{"formula": "clean monoclinic HfO₂(1̄11) slab", "case": "C atom (in C2H6N; bonded to 3 H and N; one of 2 alike) of the adsorbed product of the step Sn(NMe2)4 → Sn(NMe2)3* + NMe2*, at a coverage of 0.76/nm²", "xc": "r2SCAN on r2SCAN+rVV10 geometries", "remark": "the product may have lower forms", "C Bader charge (ground state) [e]": 0.42, "atoms-in-molecules (AIM) charge on C with the core vacancy present and its charge counted [e]": -0.73, "increase in the adsorbate's Bader electron population with the core hole (an overestimate of the charge transfer)": 0.19, "CLS_max − CLS_min for C 1s over like atoms (initial state) [eV]": 0.29}